DFT results

Q: What does optB88-vdW//rev-vdW-DF2 give for the CCHCCH2O/Ru(10-11) adsorption system (remark: the same calculation in rev-vdW-DF2 missed its lab check)?
A: The E_f [CH4(g)/H2O(g)/H2(g) reference] is 3.37 eV.

Task: estimate the r2SCAN ΔSCF on r2SCAN+rVV10 geometries result for an Al atom (in C4H10AlO; bonded to O and C, and to 2 Ru of the surface) of reacted AlMe2(OiPr) (split into C4H10AlO (on Al and Ru) and CH3 (on Ru)) on bare, unpassivated (110) RuAl (surface concentration Γ = 1.00 nm⁻²) (remark: its lab check passed, but had no case like this; its calibration, in a metal, may not carry over; other products may be lower).
Answer: Fermi-referenced Al 2p3/2 XPS binding energy calibrated to a single measured peak 72.41 eV